First-principles data

When Cl substituting for N (site 5 of 7) in Hf2ZrTi4N7 (I4mm) (7.14% Cl) is calculated with DFT (PBEsol), the lattice constant a is 3.074 Å, the lattice constant c is 32.52 Å, the mean distance from the doped site to its 6 nearest neighbours is 2.515 Å and the change in volume per atom is 5.744 %. When TiSnS2Se2 (P2/m, #10) is calculated with PBE+D3(BJ), the volume is 21.9 Å³ per atom. We ran revPBE+D3(BJ) on the (001) surface of Ruddlesden-Popper Ba2PbO4 (I4/mmm) (20.1 Å film) (remark: doubtful: it includes the strain energy of another functional's geometry) and found that its surface energy is 0.79 J/m². When Ta substituting for Ti in ordered Hf0.5Ti0.5Si2 (P2/c, #13) (sublattice concentration 1/4) is calculated with DFT (PBE), the lattice constant a is 6.094 Å, the lattice constant b is 4.942 Å, the lattice constant c is 6.084 Å, the mean distance from the doped site to its 10 nearest neighbours is 2.739 Å and the change in volume per atom is 0.203 %. We ran HSE06@PBE on a neutral O vacancy (next to 3 Ga) in In2GaAlO6 (P-6m2) (30-atom cell) and found that its theoretical widest gap near the Fermi level is 2.436 eV and its theoretical gap between filled and empty levels is 2.436 eV. When ScAgGe (10-10) (P-62m, #189) (15.7 Å thick) is calculated with DFT (PBEsol), the work function is 4.32 eV. When W substituting for Hf (site 3 of 3) in Hf5ZrN6 (P-6m2, #187) (6.67% W doping) is calculated with DFT (PBE), the lattice constant a is 3.143 Å, the lattice constant c is 16.42 Å, the mean distance from the doped site to its 6 nearest neighbours is 2.230 Å and the change in volume per atom is -0.947 %. When barium tritelluride (100) (P-42_1m, #113) (7.9 Å thick) is calculated with DFT (PBE), the electron affinity is 3.35 eV.